YNi2Ga4 (I4/mmm) | r²SCAN | formation energy: -0.3 eV/atom
ZnAlAsS (R3m, no. 160), ε_biax = -2.4% in the (0001) plane | r²SCAN | calculated band gap: 1.8 eV
Hf₂RhPt₃ (P4mm, no. 99) | LDA | near-Fermi-level density of states (DOS, window half-width ≈ 0.2 eV): 0.813 states/eV per atom
AlGaV2O8 (C2/m) | PET-OMAD-S (machine-learned potential) | Hill shear modulus: 63.52 GPa | Young's modulus (Voigt–Reuss–Hill average): 159.1 GPa | maximum phonon frequency at Γ (simulation cell): 958.4 1/cm | Poisson's ratio (Voigt–Reuss–Hill average): 0.252 | speed of sound (longitudinal, polycrystalline): 6.873 km/s | transverse acoustic velocity vT in polycrystalline form: 3.957 km/s
TaMo₂ (Cmme, no. 67) | GGA-PBEsol | λe-ph: 0.308 | average distance an electron travels between collisions at 300 K: 13.89 nm
Zr₂MoAu (Fm3̄m, no. 225), (001) in-plane biaxial strain of +3%, no out-of-plane cell relaxation | HSE (remark: without LO-TO splitting) | top zone-centre optical mode: 185 1/cm
Fe7Mn (Im-3m) | HSE | calculated band gap: 0.0 eV
CsNaTe (P6̄m2, no. 187) | GGA-PBEsol | ΘD (elastic): 137.1 K